With r2SCAN+rVV10 with dielectric-dependent hybrid r2SCAN band edges, we obtain for P-4m2 AlInAs2(100) [zincblende (110)] on P-4m2 AlInP2(112) [zincblende (110)], fit 4 (remark: not checked against measurements) a valence offset (film less substrate) of 0.58 eV and a conduction offset (film less substrate) of -0.21 eV.